DFT results

FePt2 [I4/mmm]; the filling of voids (a learned potential's choice of filling); number of N atoms inserted per formula unit 2